DFT results

CaH4ZnO4, free-standing 2D crystal, strained +1% along both in-plane axes / PBE / electron affinity χ 1.54 eV
MoSSe, free-standing 2D crystal / PBEsol (remark: doubtful) / electron affinity χ 3.60 eV
BiSbSe3, free-standing 2D crystal, strained +3% along both in-plane axes / SCAN / electron affinity χ 5.51 eV
TiZr2S4Se2, sheet / PBE / electron affinity χ 5.40 eV
MoW2Te2SSe3, free-standing 2D crystal, strained -0.75% along both in-plane axes / SCAN (remark: doubtful) / electron affinity χ 3.57 eV
InTeI, free-standing 2D crystal, uniaxial ε = +3% along the shortest lattice translation / HSE06@PBE / electron affinity χ 4.16 eV
WS2, free-standing 2D crystal / HSE06@PBE / electron affinity χ 3.32 eV
GeCrTe3, free-standing 2D crystal / HSE06 (remark: doubtful: the step to a band edge, which was taken from another method's bands, may not hold here) / electron affinity χ 4.32 eV
GaS, sheet / r2SCAN+D3(BJ) / electron affinity χ 3.69 eV
Sn3ZrS8, free-standing 2D crystal, strained +1.2% along both in-plane axes / HSE06 / electron affinity χ 5.69 eV
WMoSe3Te, sheet / PBEsol (remark: doubtful) / electron affinity χ 3.97 eV
Ti2SSe3, sheet / r2SCAN / electron affinity χ 5.68 eV
Sn3MgO4, free-standing 2D crystal / PBEsol (remark: doubtful) / electron affinity χ 2.79 eV
GaIn5Te2Se4, free-standing 2D crystal / revPBE (remark: doubtful) / electron affinity χ 3.99 eV
Sn2SSe3, sheet / HSE06@PBE (remark: doubtful) / electron affinity χ 4.98 eV
SnPbO2, free-standing 2D crystal, uniaxial ε = +1.5% along the shortest lattice translation / revPBE (remark: doubtful) / electron affinity χ 3.03 eV
GaIn3Te4, free-standing 2D crystal / LDA / electron affinity χ 4.46 eV
Sn3S2Se4, free-standing 2D crystal / HSE06 (remark: doubtful) / electron affinity χ 4.89 eV
ReVSe2S2, free-standing 2D crystal / r2SCAN (remark: doubtful) / electron affinity χ 4.40 eV
InSbSeTe2, free-standing 2D crystal / r2SCAN (remark: doubtful) / electron affinity χ 5.20 eV
GeBiSbTe4, free-standing 2D crystal / PBE (remark: doubtful) / electron affinity χ 4.16 eV
WMoSSe3, sheet / RPBE+SOC (remark: doubtful) / electron affinity χ 3.49 eV
Pt3HfSe8, free-standing 2D crystal, strained +1.6% along both in-plane axes / PBEsol / electron affinity χ 4.70 eV
Bi5SbTe9, sheet, -0.5% biaxial strain in its plane / PBEsol / electron affinity χ 4.35 eV